First-principles data

* I6 Ti1 V2 (space group #162): r2SCAN+U+rVV10 magnetization M 0.00 μB/atom
* IrAsS (space group Pca21): DFT (r2SCAN) heat of formation -0.70 eV per atom
* F1 Li1 Mo2 S4 (space group #156): r2SCAN+rVV10 bulk modulus B 52 GPa
* As2 Hf3 Ta1 Te3 (space group #160): r2SCAN+rVV10 cell volume per atom 23.5 Å^3/atom
* NaLi2MoF6 (space group R3): r2SCAN+U heat of formation -2.99 eV per atom
* Cu1 Fe1 S1 Se1 (space group #3): DFT (r2SCAN) theoretical minimum direct energy gap 0.88 eV
* pyrite-type palladium diantimonide: DFT-PBE heat of formation -0.34 eV per atom
* Al2 Ca1 La2 Mg1 (space group #65): DFT (r2SCAN) ρ_calc 3.87 g cm⁻³, cohesion energy 3.40 eV per atom, density of states at the Fermi level 0.98 per eV per atom
* Pd2 Sc1 Sn2 Ta1 (space group #122): DFT (r2SCAN) ρ_calc 9.12 g cm⁻³, formation energy with respect to competing phases -4 meV atom⁻¹, cohesion energy 5.08 eV per atom
* Na2 Pt3 S4 (space group #69): DFT (r2SCAN) magnetization M 0.00 μB/atom
* YZnPO (space group R-3m): hybrid DFT (HSE06) theoretical minimum direct energy gap 2.10 eV
* Be3 Os1 W2 (space group #194): DFT-PBE ρ_calc 13.69 g cm⁻³, formation energy with respect to competing phases 69 meV atom⁻¹, cohesion energy 6.23 eV per atom, density of states at the Fermi level 0.36 per eV per atom
* NaH2Cl (space group P63/mmc): hybrid DFT (HSE06) theoretical minimum direct energy gap 6.48 eV
* Al7 Sc2 (space group #12): DFT-PBE cell volume per atom 18.1 Å^3/atom
* B8 Mo1 Ti1 (space group #47): DFT (r2SCAN) heat of formation -0.20 eV per atom
* Co4 O7 Sb2 (space group #156), double counting: following, kelvin: 1200: PBEsol+DMFT at 1200 K, paramagnetic E_g (DMFT, paramagnetic) 3.4 eV, largest persistent on-site moment along one axis in the paramagnetic DMFT solution 2.9 μ_B, maximum instantaneous local moment along a single axis (DMFT) 2.90 μ_B
* Hf4CuSi2 (space group Cmmm): DFT (r2SCAN) ρ_calc 11.48 g cm⁻³, cohesion energy 5.98 eV per atom, density of states at the Fermi level 0.36 per eV per atom
* KCoSi2O6 (space group C2/c): DFT (r2SCAN) cell volume per atom 11.4 Å^3/atom
* Cs3 Sn4 Tl1 (space group #63): DFT-PBE ρ_calc 4.42 g cm⁻³, formation energy with respect to competing phases 12 meV atom⁻¹, cohesion energy 2.35 eV per atom
* Ag2 P2 Si1 (space group #122): r2SCAN+rVV10 heat of formation -0.11 eV per atom
* double perovskite Ca2CrTaO6: r2SCAN+U ρ_calc 5.92 g cm⁻³, formation energy with respect to competing phases -37 meV atom⁻¹
* Cd1 Mg2 Sb2 (space group #156): hybrid DFT (HSE06) theoretical minimum direct energy gap 1.14 eV, ρ_calc 5.09 g cm⁻³, formation energy with respect to competing phases 11 meV atom⁻¹
* BaZnOS (space group Cmcm): hybrid DFT (HSE06) theoretical minimum direct energy gap 3.76 eV
* Cr1 H1 O3 (space group #1): DFT (r2SCAN) cell volume per atom 10.9 Å^3/atom